Simulation summary

Within rev-vdW-DF2, Re on Hf's site in free-standing monolayer 1T-HfSe2 (remark: a lower bound, as the guest's own compounds aren't counted; not checked against measurements) is found to have a neutral defect formation energy under Hf-rich conditions, with μ_Re referenced to hcp Re of 4.49 eV and a neutral defect formation energy under Se-rich conditions, with μ_Re referenced to hcp Re of 0.67 eV. Within rev-vdW-DF2, Co substituting for Pt in free-standing monolayer 1T-PtSe2 (remark: its spin or shape changed in this method; a lower bound, as the guest's own compounds aren't counted; not checked against measurements) is found to have a neutral defect formation energy under Pt-rich conditions, with μ_Co referenced to hcp Co of 0.88 eV and a neutral defect formation energy under Se-rich conditions, with μ_Co referenced to hcp Co of 0.01 eV. a single Cl-for-S substitution in a freestanding 2H-WS2 monolayer strained in plane to εxx = εyy = +2% was studied in r2SCAN+rVV10 (remark: depends on the cell's size; a carrier spreads over the cell; a lower bound, as the guest's own compounds aren't counted; not checked against measurements), where its formation energy in charge state 0, W-rich conditions, with Cl in equilibrium with Cl2 gas equals 0.13 eV and its formation energy in charge state 0, S-rich conditions, with Cl in equilibrium with Cl2 gas equals 1.39 eV. Within rev-vdW-DF2, selenium ad-atom on a free-standing InSe sheet one layer thick (remark: the same atoms are lower as another defect; not checked against measurements) is found to have a charge-neutral formation energy relative to the elemental solid of Se of 1.24 eV, a zero-charge formation energy in In-rich growth conditions of 2.13 eV and a zero-charge formation energy in Se-rich growth conditions of 1.24 eV. Within HSE06, isolated selenium adatom on an unsupported 2H-MoTe2 monolayer (remark: not checked against measurements) is found to have a charge-neutral formation energy relative to the elemental solid of Se of 0.92 eV. Within r2SCAN+rVV10, Nb on W's site beside N on Se's site in free-standing monolayer 2H-WSe2 (remark: not checked against measurements) is found to have a formation energy when neutral (from bcc Nb, N2 gas, bcc W and solid Se) of -0.07 eV. Within HSE06, Nb on Mo's site in free-standing monolayer MoS2 (2H) under 2% biaxial compression (remark: a lower bound, as the guest's own compounds aren't counted; not checked against measurements) is found to have a formation energy in charge state 0, Mo-rich conditions, with Nb in equilibrium with bcc Nb of -0.09 eV and a formation energy in charge state 0, S-rich conditions, with Nb in equilibrium with bcc Nb of -2.97 eV. Within HSE06, gallium ad-atom on a free-standing GaS sheet one layer thick (remark: not checked against measurements) is found to have a charge-neutral formation energy relative to the elemental solid of Ga of 2.10 eV, a zero-charge formation energy in Ga-rich growth conditions of 2.10 eV and a zero-charge formation energy in S-rich growth conditions of 3.64 eV. Within HSE06, Ga on Se's site in free-standing monolayer GaSe (remark: not checked against measurements) is found to have a formation enthalpy of the neutral defect relative to solid Ga and solid Se of 3.39 eV, a zero-charge formation energy in Ga-rich growth conditions of 1.97 eV and a zero-charge formation energy in Se-rich growth conditions of 4.81 eV. Within HSE06, a lone Se adatom on free-standing Cairo-pentagonal monolayer PdSe2 (remark: depends on the cell's size; a hybrid suits the metal reservoir poorly; not checked against measurements) is found to have a charge-neutral formation energy relative to the elemental solid of Se of 0.74 eV, a zero-charge formation energy in Se-rich growth conditions of 0.74 eV and a zero-charge formation energy in Pd-rich growth conditions of 1.39 eV. Within r2SCAN+rVV10, H substituting for S in free-standing monolayer 1T-SnS2 (remark: not checked against measurements) is found to have an E_f (q = 0) relative to H2 gas and α-S of 2.23 eV. Ge on Se's site in free-standing monolayer 2H-MoSe2 was studied in rev-vdW-DF2 (remark: a lower bound, as the guest's own compounds aren't counted; not checked against measurements), where its E^f(q = 0) at the Mo-rich limit, Ge chemical potential set by bulk Ge in the diamond structure equals 1.83 eV and its E^f(q = 0) at the Se-rich limit, Ge chemical potential set by bulk Ge in the diamond structure equals 2.75 eV. Within r2SCAN+rVV10, Cl_S in free-standing puckered monolayer GeS (remark: the same atoms are lower as another defect; a lower bound, as the guest's own compounds aren't counted; not checked against measurements) is found to have a formation energy in charge state 0, Ge-rich conditions, with Cl in equilibrium with Cl2 gas of 0.23 eV and a formation energy in charge state 0, S-rich conditions, with Cl in equilibrium with Cl2 gas of 0.55 eV. Within rev-vdW-DF2, Mo on an inner site of N in free-standing monolayer MoSi2N4 (remark: not checked against measurements) is found to have a formation energy when neutral (from bcc Mo and N2 gas) of 6.90 eV. Within r2SCAN+rVV10, interstitial Hf inside the layer in free-standing monolayer 1T-HfS2 (remark: depends on the cell's size; a carrier spreads over the cell; the same atoms are lower as another defect; not checked against measurements) is found to have a neutral formation energy referenced to hcp Hf of 2.17 eV, a zero-charge formation energy in Hf-rich growth conditions of 2.17 eV and a zero-charge formation energy in S-rich growth conditions of 7.37 eV. oxygen ad-atom on a free-standing GaTe sheet one layer thick was studied in HSE06 (remark: the same atoms are lower as another defect; not checked against measurements), where its zero-charge defect formation energy, O2 gas reservoir equals -0.54 eV. Within HSE06, an adatom of Na on free-standing monolayer h-BN (remark: lacks dispersion, which matters here; not checked against measurements) is found to have a neutral-state formation energy with body-centred cubic sodium as the reference phase of 1.04 eV. an adatom of Cl on free-standing monolayer arsenene (buckled honeycomb) was studied in rev-vdW-DF2 (remark: not checked against measurements), where its zero-charge defect formation energy, Cl2 gas reservoir equals -0.33 eV. Ru substituting for Pt in free-standing monolayer 1T-PtS2 was studied in rev-vdW-DF2 (remark: a lower bound, as the guest's own compounds aren't counted; not checked against measurements), where its neutral defect formation energy under Pt-rich conditions, with μ_Ru referenced to hcp Ru equals 1.18 eV and its neutral defect formation energy under S-rich conditions, with μ_Ru referenced to hcp Ru equals 0.19 eV.